(100) surface of Si0.5Ge0.5, reconstructed p(2×2) with buckled dimers and initially bare, after adsorbing 9.8 O per square nanometre, surface area of 1.23 nm² per cell
functional: HSE06//r²SCAN+rVV10
remark: a rebuilt layer, which a real surface needn't reach; one random arrangement of the alloy; r2SCAN+rVV10 missed its lab check on level shifts
VBM of the upper half of the slab vs. vacuum: -4.83 eV
LUMO level of the upper half of the slab relative to vacuum: -3.53 eV

surface obtained from hydroxylated MgO(111) (13.1 bridging OH per nm²) by 13.1 OH-to-F substitutions per nm², surface area of 0.92 nm² per cell
functional: r²SCAN+rVV10
VBM of the upper half of the slab vs. vacuum: -8.11 eV

initially bare monoclinic WO3(001), after adsorbing 5.5 HF per nm², 1.08 nm² cell
functional: HSE06//r²SCAN+rVV10
VBM of the upper half of the slab vs. vacuum: -9.11 eV
LUMO level of the upper half of the slab relative to vacuum: -5.99 eV

OH-bearing a-Ta2O5 + 6.3 HCl(ads)/nm² in a rearranged geometry, surface area of 1.27 nm² per cell
functional: HSE06//r²SCAN+rVV10
remark: a rebuilt layer, which a real surface needn't reach; one patch of a glass that a learned potential made; the starting surface has a lower form
VBM of the upper half of the slab vs. vacuum: -8.09 eV
LUMO level of the upper half of the slab relative to vacuum: -4.23 eV